nitrogen at the [1-10] tilt Σ11 (113) symmetric coincidence-site-lattice grain boundary in FCC Cu (0.85 nm² per solute atom) was studied in DFT (r2SCAN) (remark: only its sign was checked against measurements), where its Rice-Wang change in work of separation per solute atom, solute at its most stable site on either fracture surface (negative if embrittling) equals -0.58 eV and its solute-induced change in work of separation, with the solute at its most stable site on either fracture surface equals -0.11 J/m2. Within DFT-PBEsol, Cl at the coincidence interface of Ru(0001) with β-Si3N4(0001) (one solute atom per 1.58 nm², matched at 25:3 surface cells, rotated by 30°, Si3N4 strained by 2.6% and 2.6%) (remark: the same calculation in r2SCAN missed its lab check; an idealized interface, with no sites tried inside the Si3N4; includes a transfer of charge that parted faces wouldn't have) is found to have a Rice-Wang ΔW_sep per solute, solute retained on the cleaved Si3N4 surface (< 0 embrittling) of -2.91 eV.